DFT results

monoclinic Au2Ga2SSe3 [#5] was studied in optPBE-vdW, where its cell volume per atom equals 25.0 Å³ per atom.